Computed values

N_O in a-InGaZnO4 (cooling rate 3 K/ps), at an O site originally bonded to Ga at 1.84 Å, Ga at 1.86 Å, In at 2.20 Å by HISS (remark: a learned potential made the glass; not checked against measurements, and a related check on crystals missed; one site in one model) => energy of the oxygen vacancy filling reaction with half a molecule of N2 (defect charge 0 unfilled and -1 filled, Fermi level at the conduction band minimum, negative if favoured) -1.36 eV, energy of the oxygen vacancy filling reaction with half a molecule of N2 (defect charge +2 unfilled and -1 filled, Fermi level at the conduction band minimum, negative if favoured) -4.12 eV